Within HSE06 on r2SCAN geometries, Si in Fd-3m (in shear on (001) along [110], other stresses relaxed) (remark: the same calculation in r2SCAN missed its lab check; a rough estimate, from a coarse k-mesh) is found to have an ideal shear strength (estimated at r2SCAN's peak strain) of 16.4 GPa. Within RPBE, Cu in Fm-3m (in shear on (111) along [11-2], other stresses relaxed) (remark: the same calculation in r2SCAN missed its lab check) is found to have an ideal shear strength (first peak of the true stress) of 1.98 GPa. Within PBEsol, C in Fd-3m ((111)[11-2] shear loading, all other σ_ij = 0) (remark: the same calculation in r2SCAN missed its lab check) is found to have an ideal shear strength (first peak of the true stress) of 92.7 GPa. InP in F-43m (under a constant hydrostatic pressure of 8 GPa, in shear on (111) along [11-2], other stresses relaxed, stress and strain counted from the hydrostatic state) was studied in HSE06 on r2SCAN geometries (remark: not checked against measurements; a rough estimate, from a coarse k-mesh), where its ideal shear strength (estimated at r2SCAN's peak strain) equals 3.68 GPa. Within PBEsol, an ordered alloy with Sc on 1 of 8 Al sites in AlN in P63mc (B4 parent lattice, cell formula Al7ScN8, cell symmetry P3m1, total charge 0, shear plane (10-10), shear direction [-12-10], all other stresses zero) (remark: not checked against measurements; earlier instabilities weren't tested) is found to have an ideal shear strength (first peak of the true stress) of 11.7 GPa, an engineering shear strain at the peak stress of 19.6 % and a change in the ideal shear strength from the pure host's of -30.2 %. Within PBEsol, Mo in Im-3m ((123)[11-1] shear loading, all other σ_ij = 0) (remark: the same calculation in r2SCAN missed its lab check) is found to have an ideal shear strength (first peak of the true stress) of 18.4 GPa. GaAs in F-43m ((111)[-1-12] shear loading, all other σ_ij = 0) was studied in HSE06 on r2SCAN geometries (remark: the same calculation in r2SCAN missed its lab check), where its ideal shear strength (estimated at r2SCAN's peak strain) equals 10.6 GPa. CoSi2 in Fm-3m (C1 fluorite lattice, fully relaxed shear along [-1-12] on the (111) plane) was studied in RPBE (remark: the same calculation in r2SCAN missed its lab check; in r2SCAN an instability sets in before the peak), where its ideal shear strength (first peak of the true stress) equals 16.5 GPa.